Ag4In [I4/m], Li substituting for Ag, 6.25% Li by HSE06 hybrid DFT (remark: doubtful) => density of states N(E) averaged over approximately E_F ± 0.4 eV 0.227 states/eV per atom
W₄MoO₁₂ [I4/mmm, no. 139], vanadium at the W position, 1 in 8 by HSE06 hybrid DFT (remark: doubtful: the cells may differ in a second way, such as a distortion that only some of them made, so their differences needn't come from the stated change) => density of states N(E) averaged over approximately E_F ± 0.4 eV 0.123 states/eV per atom, spin polarisation near the Fermi level 5.07 %, cell spin magnetic moment 5.897 μB, highest spin magnetic moment among all atomic sites 1.562 μB
WZnAl2 [I4/mmm] by TPSS => density of states N(E) averaged over approximately E_F ± 0.4 eV 0.099 states/eV per atom
Ti₂Mo₂SeTe₇ [P3m1, no. 156], P_Te (site 2 of 7), 1 in 21 by optB88-vdW => density of states N(E) averaged over approximately E_F ± 0.4 eV 0.386 states/eV per atom
CrPt₁₂Sn₃ [P4/mmm, no. 123], Ir_Pt (site 2 of 5), 1 in 24 by OFR2 => density of states N(E) averaged over approximately E_F ± 0.4 eV 0.674 states/eV per atom, spin polarisation near the Fermi level 36.00 %, cell spin magnetic moment 5.682 μB, highest spin magnetic moment among all atomic sites 2.963 μB
Y8Sb3Te4 [C2/m], S substituting for Te (site 3 of 3), 1 in 8 by r2SCAN meta-GGA => density of states N(E) averaged over approximately E_F ± 0.4 eV 0.453 states/eV per atom
TaNb2W4Mo [Pmmm], neutral W-on-Mo antisite, 32-atom cell by HSE06 hybrid DFT => density of states N(E) averaged over approximately E_F ± 0.4 eV 0.442 states/eV per atom
V₆MnCo [P4/mmm, no. 123], Mn_Co[0], 32-atom cell by DFT (PBEsol) => density of states N(E) averaged over approximately E_F ± 0.4 eV 0.891 states/eV per atom